At the r²SCAN+rVV10 level, Co₂NiTe₆ (P3̄1m) (remark: doubtful: the k-mesh, or the interpolation on it, may be too coarse) shows an electronic DOS in a window of about ±0.2 eV centered on the Fermi energy of 0.432 states/eV per atom.

According to HSE, the (101̄0) face of Sc₂Mn₃Ge (P6₃/mmc) (4.2 Å slab) has an electronic DOS in a window of about ±0.2 eV centered on the Fermi energy of 0.439 states/eV per atom, a spin polarization ratio near the Fermi energy of 5.66 % and a maximum site-projected spin moment of 3.953 μ_B.

At the r²SCAN+D3(BJ)-ATM+SOC level, the (010) face of Ta₂NbAsP₂ (Amm2) (10.0 Å slab) shows an electronic DOS in a window of about ±0.2 eV centered on the Fermi energy of 0.276 states/eV per atom.

According to r²SCAN+SOC, the (010) face of TiIr₅ (Cmmm) (11.6 Å slab) has an electronic DOS in a window of about ±0.2 eV centered on the Fermi energy of 0.914 states/eV per atom.

According to GGA-PBEsol, the (110) face of ordered Sr₀.₅Ca₁.₅Zn (P4mm) (10.5 Å slab) (remark: doubtful) has an electronic DOS in a window of about ±0.2 eV centered on the Fermi energy of 1.003 states/eV per atom.

At the r²SCAN level, the (112̄0) face of Sc₄InBiN₂ (P6̄m2) (8.2 Å slab) shows an electronic DOS in a window of about ±0.2 eV centered on the Fermi energy of 0.617 states/eV per atom.

At the GGA-PBEsol level, NbMo2 (I4/mmm) shows an electronic DOS in a window of about ±0.2 eV centered on the Fermi energy of 0.478 states/eV per atom and an avg. Fermi velocity v_F of 7.782 10⁵ m/s.

At the optB86b-vdW level, a (100) film of WCo2Ni (about 9 Å thick ({110} on the underlying tetragonal axes), with Pt for the outermost Co) shows an electronic DOS in a window of about ±0.2 eV centered on the Fermi energy of 1.126 states/eV per atom.